Calculated properties

With r2SCAN+U, we obtain for LaCr(PO4)2 (P-3) a √⟨u_c²⟩ of La at 298 K of 0.067 Å, an rms displacement of La perpendicular to c at 298 K of 0.112 Å, a √⟨u_c²⟩ of Cr at 298 K of 0.062 Å, an rms displacement of Cr perpendicular to c at 298 K of 0.061 Å, a √⟨u_c²⟩ of P at 298 K of 0.068 Å and an rms displacement of P perpendicular to c at 298 K of 0.064 Å.
With r2SCAN, we obtain for Sr2VN3 (C2/c) an rms displacement u_rms of Sr along [100] at T = 298 K of 0.103 Å, a r.m.s. amplitude of vibration of strontium parallel to the b axis at 298 K of 0.083 Å, a √⟨u_c²⟩ of Sr at 298 K of 0.078 Å, an rms displacement u_rms of V along [100] at T = 298 K of 0.066 Å, a r.m.s. amplitude of vibration of vanadium parallel to the b axis at 298 K of 0.069 Å and a √⟨u_c²⟩ of V at 298 K of 0.061 Å.
With r2SCAN, we obtain for orthorhombic perovskite ScAlO₃ an rms displacement u_rms of Sc along [100] at T = 298 K of 0.056 Å, a r.m.s. amplitude of vibration of scandium parallel to the b axis at 298 K of 0.067 Å, a √⟨u_c²⟩ of Sc at 298 K of 0.062 Å, an rms displacement u_rms of Al along [100] at T = 298 K of 0.055 Å, a r.m.s. amplitude of vibration of aluminum parallel to the b axis at 298 K of 0.056 Å and a √⟨u_c²⟩ of Al at 298 K of 0.056 Å.
With r2SCAN, we obtain for Ni₃Cu (#123) a √⟨u_c²⟩ of Ni at 298 K of 0.066 Å, an rms displacement of Ni perpendicular to c at 298 K of 0.066 Å, a √⟨u_c²⟩ of Cu at 298 K of 0.069 Å and an rms displacement of Cu perpendicular to c at 298 K of 0.069 Å.
Calculations on Ti₅GeSb₂ (#140) with r2SCAN yield a √⟨u_c²⟩ of Ti at 298 K of 0.078 Å, an rms displacement of Ti perpendicular to c at 298 K of 0.072 Å, a √⟨u_c²⟩ of Ge at 298 K of 0.063 Å, an rms displacement of Ge perpendicular to c at 298 K of 0.073 Å, a √⟨u_c²⟩ of Sb at 298 K of 0.084 Å and an rms displacement of Sb perpendicular to c at 298 K of 0.066 Å.
Calculations on AlMoO(PO₄)₂ (#130) with r2SCAN+U yield a √⟨u_c²⟩ of O at 298 K of 0.135 Å and an rms displacement of O perpendicular to c at 298 K of 0.114 Å.
Calculations on CaBi₄Si₃O₁₃ (#173) with r2SCAN yield a √⟨u_c²⟩ of Ca at 298 K of 0.078 Å, an rms displacement of Ca perpendicular to c at 298 K of 0.115 Å, a √⟨u_c²⟩ of Bi at 298 K of 0.081 Å, an rms displacement of Bi perpendicular to c at 298 K of 0.086 Å, a √⟨u_c²⟩ of Si at 298 K of 0.078 Å and an rms displacement of Si perpendicular to c at 298 K of 0.072 Å.
Calculations on Ba₃Mg₂Cu₂P₄ (#164) with r2SCAN yield a √⟨u_c²⟩ of Ba at 298 K of 0.095 Å, an rms displacement of Ba perpendicular to c at 298 K of 0.094 Å, a √⟨u_c²⟩ of Mg at 298 K of 0.090 Å, an rms displacement of Mg perpendicular to c at 298 K of 0.094 Å, a √⟨u_c²⟩ of Cu at 298 K of 0.095 Å and an rms displacement of Cu perpendicular to c at 298 K of 0.112 Å.
Calculations on SrSi₆N₈ (#44) with r2SCAN yield an rms displacement u_rms of N along [100] at T = 298 K of 0.069 Å, a r.m.s. amplitude of vibration of nitrogen parallel to the b axis at 298 K of 0.073 Å and a √⟨u_c²⟩ of N at 298 K of 0.066 Å.
Calculations on Li₂CaGeO₄ (#121) with r2SCAN yield a √⟨u_c²⟩ of Li at 298 K of 0.114 Å, an rms displacement of Li perpendicular to c at 298 K of 0.095 Å, a √⟨u_c²⟩ of Ca at 298 K of 0.106 Å, an rms displacement of Ca perpendicular to c at 298 K of 0.080 Å, a √⟨u_c²⟩ of Ge at 298 K of 0.073 Å and an rms displacement of Ge perpendicular to c at 298 K of 0.062 Å.
With r2SCAN+rVV10, we obtain for Li₂HgBr₄ (#82) a √⟨u_c²⟩ of Li at 298 K of 0.201 Å, an rms displacement of Li perpendicular to c at 298 K of 0.207 Å, a √⟨u_c²⟩ of Hg at 298 K of 0.215 Å, an rms displacement of Hg perpendicular to c at 298 K of 0.206 Å, a √⟨u_c²⟩ of Br at 298 K of 0.184 Å and an rms displacement of Br perpendicular to c at 298 K of 0.189 Å.
Calculations on Ca₅Zr₃F₂₂ (#18) with r2SCAN yield an rms displacement u_rms of F along [100] at T = 298 K of 0.102 Å, a r.m.s. amplitude of vibration of fluorine parallel to the b axis at 298 K of 0.108 Å and a √⟨u_c²⟩ of F at 298 K of 0.111 Å.
With r2SCAN, we obtain for NaBa₃IrO₆ (#167) a √⟨u_c²⟩ of Na at 298 K of 0.088 Å, an rms displacement of Na perpendicular to c at 298 K of 0.107 Å, a √⟨u_c²⟩ of Ba at 298 K of 0.083 Å, an rms displacement of Ba perpendicular to c at 298 K of 0.082 Å, a √⟨u_c²⟩ of Ir at 298 K of 0.062 Å and an rms displacement of Ir perpendicular to c at 298 K of 0.061 Å.
With r2SCAN+U, we obtain for mullite-type GdMn₂O₅ an rms displacement u_rms of Gd along [100] at T = 298 K of 0.063 Å, a r.m.s. amplitude of vibration of gadolinium parallel to the b axis at 298 K of 0.056 Å, a √⟨u_c²⟩ of Gd at 298 K of 0.063 Å, an rms displacement u_rms of Mn along [100] at T = 298 K of 0.063 Å, a r.m.s. amplitude of vibration of manganese parallel to the b axis at 298 K of 0.055 Å and a √⟨u_c²⟩ of Mn at 298 K of 0.052 Å.
With r2SCAN, we obtain for Fe₆GeSi (#123) a √⟨u_c²⟩ of Fe at 298 K of 0.070 Å, an rms displacement of Fe perpendicular to c at 298 K of 0.070 Å, a √⟨u_c²⟩ of Ge at 298 K of 0.069 Å, an rms displacement of Ge perpendicular to c at 298 K of 0.068 Å, a √⟨u_c²⟩ of Si at 298 K of 0.071 Å and an rms displacement of Si perpendicular to c at 298 K of 0.072 Å.
Calculations on Ba₂Sr(BO₃)₂ (#12) with r2SCAN yield an rms displacement u_rms of Ba along [100] at T = 298 K of 0.080 Å, a r.m.s. amplitude of vibration of barium parallel to the b axis at 298 K of 0.092 Å, a √⟨u_c²⟩ of Ba at 298 K of 0.109 Å, an rms displacement u_rms of Sr along [100] at T = 298 K of 0.083 Å, a r.m.s. amplitude of vibration of strontium parallel to the b axis at 298 K of 0.086 Å and a √⟨u_c²⟩ of Sr at 298 K of 0.088 Å.
With r2SCAN, we obtain for NiPtSi₂ (#11) an rms displacement u_rms of Si along [100] at T = 298 K of 0.072 Å, a r.m.s. amplitude of vibration of silicon parallel to the b axis at 298 K of 0.071 Å and a √⟨u_c²⟩ of Si at 298 K of 0.071 Å.
Calculations on Zn2InTaN4 (Pmn21) with r2SCAN yield an rms displacement u_rms of Zn along [100] at T = 298 K of 0.080 Å, a r.m.s. amplitude of vibration of zinc parallel to the b axis at 298 K of 0.076 Å, a √⟨u_c²⟩ of Zn at 298 K of 0.080 Å, an rms displacement u_rms of In along [100] at T = 298 K of 0.068 Å, a r.m.s. amplitude of vibration of indium parallel to the b axis at 298 K of 0.075 Å and a √⟨u_c²⟩ of In at 298 K of 0.076 Å.
With r2SCAN, we obtain for Ba₂Zn₇F₁₈ (#2) an rms displacement u_rms of Ba along [100] at T = 298 K of 0.096 Å, a r.m.s. amplitude of vibration of barium parallel to the b axis at 298 K of 0.102 Å, a √⟨u_c²⟩ of Ba at 298 K of 0.105 Å, an rms displacement u_rms of Zn along [100] at T = 298 K of 0.089 Å, a r.m.s. amplitude of vibration of zinc parallel to the b axis at 298 K of 0.090 Å and a √⟨u_c²⟩ of Zn at 298 K of 0.090 Å.
Calculations on NiGa₂O₄ (#74) with r2SCAN+U yield an rms displacement u_rms of Ni along [100] at T = 298 K of 0.060 Å, a r.m.s. amplitude of vibration of nickel parallel to the b axis at 298 K of 0.061 Å, a √⟨u_c²⟩ of Ni at 298 K of 0.060 Å, an rms displacement u_rms of Ga along [100] at T = 298 K of 0.062 Å, a r.m.s. amplitude of vibration of gallium parallel to the b axis at 298 K of 0.057 Å and a √⟨u_c²⟩ of Ga at 298 K of 0.058 Å.
Calculations on Y₂Cr₂C₃ (#12) with r2SCAN yield an rms displacement u_rms of Y along [100] at T = 298 K of 0.072 Å, a r.m.s. amplitude of vibration of yttrium parallel to the b axis at 298 K of 0.066 Å, a √⟨u_c²⟩ of Y at 298 K of 0.062 Å, an rms displacement u_rms of Cr along [100] at T = 298 K of 0.054 Å, a r.m.s. amplitude of vibration of chromium parallel to the b axis at 298 K of 0.065 Å and a √⟨u_c²⟩ of Cr at 298 K of 0.061 Å.
Calculations on BaAgP (#194) with r2SCAN+rVV10 yield a √⟨u_c²⟩ of Ba at 298 K of 0.096 Å, an rms displacement of Ba perpendicular to c at 298 K of 0.097 Å, a √⟨u_c²⟩ of Ag at 298 K of 0.108 Å, an rms displacement of Ag perpendicular to c at 298 K of 0.101 Å, a √⟨u_c²⟩ of P at 298 K of 0.123 Å and an rms displacement of P perpendicular to c at 298 K of 0.083 Å.
Calculations on Ca₃SeS₂ (#164) with r2SCAN yield a √⟨u_c²⟩ of Ca at 298 K of 0.091 Å, an rms displacement of Ca perpendicular to c at 298 K of 0.091 Å, a √⟨u_c²⟩ of Se at 298 K of 0.086 Å, an rms displacement of Se perpendicular to c at 298 K of 0.087 Å, a √⟨u_c²⟩ of S at 298 K of 0.088 Å and an rms displacement of S perpendicular to c at 298 K of 0.088 Å.
With r2SCAN+U, we obtain for Ga2V2O7 (C2/c) an rms displacement u_rms of Ga along [100] at T = 298 K of 0.087 Å, a r.m.s. amplitude of vibration of gallium parallel to the b axis at 298 K of 0.075 Å, a √⟨u_c²⟩ of Ga at 298 K of 0.083 Å, an rms displacement u_rms of V along [100] at T = 298 K of 0.082 Å, a r.m.s. amplitude of vibration of vanadium parallel to the b axis at 298 K of 0.080 Å and a √⟨u_c²⟩ of V at 298 K of 0.083 Å.
With r2SCAN+rVV10, we obtain for InRhF₆ (#12) an rms displacement u_rms of F along [100] at T = 298 K of 0.124 Å, a r.m.s. amplitude of vibration of fluorine parallel to the b axis at 298 K of 0.136 Å and a √⟨u_c²⟩ of F at 298 K of 0.128 Å.
Calculations on Sr₂CoUO₆ (#14) with r2SCAN+U yield an rms displacement u_rms of Sr along [100] at T = 298 K of 0.087 Å, a r.m.s. amplitude of vibration of strontium parallel to the b axis at 298 K of 0.091 Å, a √⟨u_c²⟩ of Sr at 298 K of 0.088 Å, an rms displacement u_rms of Co along [100] at T = 298 K of 0.072 Å, a r.m.s. amplitude of vibration of cobalt parallel to the b axis at 298 K of 0.073 Å and a √⟨u_c²⟩ of Co at 298 K of 0.070 Å.
Calculations on uklonskovite (NaMg(SO₄)F·2H₂O) with r2SCAN yield an rms displacement u_rms of Na along [100] at T = 298 K of 0.120 Å, a r.m.s. amplitude of vibration of sodium parallel to the b axis at 298 K of 0.167 Å, a √⟨u_c²⟩ of Na at 298 K of 0.126 Å, an rms displacement u_rms of Mg along [100] at T = 298 K of 0.096 Å, a r.m.s. amplitude of vibration of magnesium parallel to the b axis at 298 K of 0.081 Å and a √⟨u_c²⟩ of Mg at 298 K of 0.096 Å.
Calculations on NaHoSe₂ (#166) with r2SCAN+rVV10 yield a √⟨u_c²⟩ of Na at 298 K of 0.125 Å, an rms displacement of Na perpendicular to c at 298 K of 0.137 Å, a √⟨u_c²⟩ of Ho at 298 K of 0.102 Å, an rms displacement of Ho perpendicular to c at 298 K of 0.084 Å, a √⟨u_c²⟩ of Se at 298 K of 0.094 Å and an rms displacement of Se perpendicular to c at 298 K of 0.090 Å.
With r2SCAN+U, we obtain for SrLaMnTaO6 (Pc) an rms displacement u_rms of O along [100] at T = 298 K of 0.088 Å, a r.m.s. amplitude of vibration of oxygen parallel to the b axis at 298 K of 0.090 Å and a √⟨u_c²⟩ of O at 298 K of 0.089 Å.
Calculations on MgBeSi₂As₄ (#82) with r2SCAN yield a √⟨u_c²⟩ of As at 298 K of 0.085 Å and an rms displacement of As perpendicular to c at 298 K of 0.085 Å.
Calculations on Sr2ZnZrS5 (Cmc21) with r2SCAN yield an rms displacement u_rms of Zr along [100] at T = 298 K of 0.093 Å, a r.m.s. amplitude of vibration of zirconium parallel to the b axis at 298 K of 0.091 Å, a √⟨u_c²⟩ of Zr at 298 K of 0.102 Å, an rms displacement u_rms of S along [100] at T = 298 K of 0.089 Å, a r.m.s. amplitude of vibration of sulfur parallel to the b axis at 298 K of 0.096 Å and a √⟨u_c²⟩ of S at 298 K of 0.099 Å.
With r2SCAN+U, we obtain for NiNb₂O₆ (#60) an rms displacement u_rms of Ni along [100] at T = 298 K of 0.070 Å, a r.m.s. amplitude of vibration of nickel parallel to the b axis at 298 K of 0.069 Å, a √⟨u_c²⟩ of Ni at 298 K of 0.064 Å, an rms displacement u_rms of Nb along [100] at T = 298 K of 0.061 Å, a r.m.s. amplitude of vibration of niobium parallel to the b axis at 298 K of 0.061 Å and a √⟨u_c²⟩ of Nb at 298 K of 0.058 Å.